Simulation summary

AuAlO2 in R-3m by r²SCAN -> bulk modulus K 195 GPa
In3Se4 in P-3m1 by r2SCAN+rVV10 -> bulk modulus K 32 GPa
Cr4YLa3O16 in P-4 by r2SCAN+U -> bulk modulus K 139 GPa
SbAsTe3 in Pnma by r2SCAN+rVV10 -> bulk modulus K 25 GPa
MoSi2N4 in P63/mmc by r2SCAN+rVV10 -> bulk modulus K 138 GPa
As2Te2Se in P21/c by r2SCAN+rVV10 -> bulk modulus K 21 GPa
In2LiPTe2 in I-4m2 by r2SCAN+rVV10 -> bulk modulus K 38 GPa
Ba2ZnSe3 in Pnma by r2SCAN+rVV10 -> bulk modulus K 42 GPa